Computed values

[rev-vdW-DF2] VMo₃Se₇Te (P3m1): magnetic moment = 0.07 μ_B/atom
[TASK] Fe₃GaSn₂ (P6/mmm) (remark: not the ground state): magnetic moment = 1.15 μ_B/atom
[PBEsol] ordered CdMnS₀.₅Se₁.₅ (P1), +1.2% uniaxial strain parallel to [001]: magnetic moment = 0.00 μ_B/atom
[PBEsol] CaCo3CuB (P6/mmm), +0.75% biaxial strain in the (0001) plane: magnetic moment = 0.41 μ_B/atom
[PBEsol] MnRuIr₄ (P2/m): magnetic moment = 0.28 μ_B/atom
[r²SCAN+D3(BJ)] HfTiVSe₆ (Cm), ε = +3% along [010], all other strain components zero: magnetic moment = 0.14 μ_B/atom
[WC] CrPt₇ (I4/mmm), +3% uniaxial strain parallel to [001]: magnetic moment = 0.33 μ_B/atom
[BEEF-vdW] VTi₅Al₂ (R3̄m): magnetic moment = 0.40 μ_B/atom
[LDA] MoRuIrO6 (P3m1): magnetic moment = 0.20 μ_B/atom
[r2SCAN] C₁₄H₂₄N₂NiO₁₅P₄ (C2/c), -2% equibiaxial strain in (001): magnetic moment = 0.03 μ_B/atom
[HSE06] VWMoSe6 (P3m1): magnetic moment = 0.11 μ_B/atom
[OFR2] karelianite (vanadium(III) oxide), [0001]–[112̄0] shear strain: +3.38%: magnetic moment = 0.80 μ_B/atom
[sX-LDA] Mn₂CoInN (P4/mmm), +2% equibiaxial strain in (001): magnetic moment = 1.86 μ_B/atom
[WC] FeAu₇ (Fm3̄m): magnetic moment = 0.39 μ_B/atom
[BLYP] CoGaGe (P4/nmm), +2.4% equibiaxial strain in (001): magnetic moment = 0.19 μ_B/atom
[PBEsol] VFe₆Ni₇ (P4/mmm), at a pressure of 1.5 GPa: magnetic moment = 1.33 μ_B/atom
[optB88-vdW] LaCo₂P (Cmmm), ferromagnetic order: magnetic moment = 0.04 μ_B/atom
[r2SCAN] Hf₈NiCo₃ (P4/mmm): magnetic moment = 0.30 μ_B/atom
[HSE06] CrHfF6 (I4/mmm), at 6 GPa: magnetic moment = 0.50 μ_B/atom
[HSE06] Fe₄Pt₆CoNi (P4/mmm): magnetic moment = 1.53 μ_B/atom
[r2SCAN] D019 Fe₃Ga, ε_biax = -3% in the (0001) plane, all other strains zero: magnetic moment = 1.74 μ_B/atom
[LDA] Co₂Pt (C2/m), ↑↓↑↓ spin order: magnetic moment = 0.00 μ_B/atom
[EV93] alpha-MnMoO4-type chromium vanadate, at a pressure of 1.5 GPa: magnetic moment = 0.50 μ_B/atom
[MS1] MnAu₂Sn (Fm3̄m), +0.75% uniaxial strain parallel to [111]: magnetic moment = 1.08 μ_B/atom
[PBEsol] Mn₂Pd₅Co (P3m1): magnetic moment = 1.28 μ_B/atom
[r2SCAN] U₃Si₂C₂ (I4/mmm): magnetic moment = 0.72 μ_B/atom
[r2SCAN] Cr5Al2C3 (R-3m): magnetic moment = 0.91 μ_B/atom
[PBEsol+SOC] SrCo₃ (R3̄m): magnetic moment = 1.01 μ_B/atom
[r2SCAN] CoNi₃S₄ (P4̄3m): magnetic moment = 0.18 μ_B/atom
[SCAN+rVV10] CaMgCo₂Si₂ (P3̄m1), at a pressure of 9 GPa: magnetic moment = 0.17 μ_B/atom
[PBEsol] ScHfMn₄ (P4/mmm), at the lattice parameters of ScTiMn₄: magnetic moment = 0.00 μ_B/atom
[LDA+SOC] RuFe₂ZnC (P4/mmm), at a pressure of 15 GPa: magnetic moment = 0.53 μ_B/atom